Computed values

1. Mg$_3$Cd$_2$ZnSe$_6$ (No. 156): r²SCAN+D3(BJ)-ATM formation energy -1.10 eV atom⁻¹
2. Hf$_3$ZrV$_4$Ge$_4$ (No. 107): PET-OMat-S (machine-learned potential) formation energy -0.63 eV atom⁻¹
3. ilmenite-type zinc metasilicate (No. 148): PBEsol formation energy -2.25 eV atom⁻¹; vs observed: ZnSiO3 (phase not stated): formation enthalpy = -1263 kJ/mol, or -2.6171 eV/atom (298 K)
4. HfZrTi$_2$N$_2$ (No. 6): r²SCAN+SOC formation energy -1.37 eV atom⁻¹
5. AgIn2BiI6 (R3): r2SCAN formation energy -0.60 eV atom⁻¹
6. AuCu$_2$Zn (No. 123): PBEsol formation energy -0.13 eV atom⁻¹
7. BaTlS6I (P-6m2): PBEsol formation energy -0.55 eV atom⁻¹
8. AgGaSe2 (P-4m2): HSE06 (remark: doubtful: it includes the strain energy of another functional's geometry) formation energy -0.55 eV atom⁻¹; vs observed: AgGaSe2 (I-42d): formation enthalpy = -239.4 kJ/mol (298 K, EMF)
9. Ca₂ScRuO₆ (Fm3̄m, cubic): PBEsol (remark: not the ground state; doubtful) formation energy -2.45 eV atom⁻¹
10. KInS (No. 63): HSE06 formation energy -0.86 eV atom⁻¹
11. NaK$_2$Br$_3$ (No. 139): LDA formation energy -2.14 eV atom⁻¹
12. CGe$_2$Si$_2$ (No. 160): optB86b-vdW (remark: doubtful: it includes the strain energy of another functional's geometry) formation energy 0.42 eV atom⁻¹
13. Ca$_2$SrHf$_2$O$_7$ (No. 139): BEEF-vdW formation energy -3.33 eV atom⁻¹
14. MgCdZn$_5$Te$_7$ (No. 160): SCAN+rVV10 (remark: doubtful: it includes the strain energy of another functional's geometry) formation energy -0.50 eV atom⁻¹
15. Pb$_2$AlNbO$_6$ (No. 225): SOGGA formation energy -2.21 eV atom⁻¹
16. IrPdCuAl (No. 216): SCAN formation energy -0.57 eV atom⁻¹
17. SrCdS2O8 (R-3): r²SCAN+D4 formation energy -2.02 eV atom⁻¹
18. BeCuInSe$_3$ (No. 8): PBEsol formation energy -0.50 eV atom⁻¹
19. Ca₄PBiBr₂ (P2/m, monoclinic): PBEsol formation energy -1.46 eV atom⁻¹
20. LiTiRhGe (F-43m): RPA@r²SCAN formation energy -0.73 eV atom⁻¹
21. ordered Mo$_{0.75}$W$_{0.25}$O$_2$ (No. 221): HSE06 formation energy -1.80 eV atom⁻¹
22. LuScAs$_2$O$_8$ (No. 82): mBEEF formation energy -2.54 eV atom⁻¹
23. ZrNbMo (I4mm): HSE06 (remark: doubtful: it includes the strain energy of another functional's geometry) formation energy -0.01 eV atom⁻¹
24. H2CdO2 (Cm): r2SCAN formation energy -1.16 eV atom⁻¹; vs observed: H2CdO2 (hexagonal, P-3m1): formation enthalpy = -561 kJ/mol, or -1.16 eV/atom (298 K)